Computed values

Compound  Symmetry  Case  Functional  Remark  Result  experimental value
TiTaCN  R3m, #160  -  GGA-PBEsol  -  electronic DOS in a window of about ±0.2 eV centered on the Fermi energy 0.324 states/eV per atom; average electron speed at the Fermi level 6.894 10⁵ m/s  -
BaAuNiSn₂  -  (100)-oriented film, roughly 9 angstroms thick, using the ordered phase's crystallographic axes, outermost tin atoms replaced by germanium  GGA-PBEsol  -  work function φ 3.69 eV  -
Hf₆PtSe₂(101̄0) slab  P6̄2m, #189  slab thickness = 12.8 Å  PET-MAD-S 1.6 (machine-learned potential)  -  surface energy σ 1.20 J/m²  -
LaScPd₂Ga₂(101̄0) slab  P3̄m1, #164  slab thickness = 7.7 Å  HSE03+SOC  -  work function φ 3.67 eV  -
Au₈Al  I4/mmm, #139  -  BEEF-vdW  doubtful: it includes the strain energy of another functional's geometry  formation enthalpy -0.02 eV per atom  -
V₂O₃(1 0 0) slab  C2/m, #12  slab thickness = 9.9 Å  r²SCAN  -  work function φ 4.91 eV  V2O3 (R-3c): work function = 4.9 eV (average for clean surface)
ScSe₂  P1̄, #2  2D sheet, 3-layer  SCAN+rVV10  -  ionization potential (IP) 6.29 eV  -
SiSn  P4322  -  HSE  -  computed direct gap Eg,dir 0.520 eV  -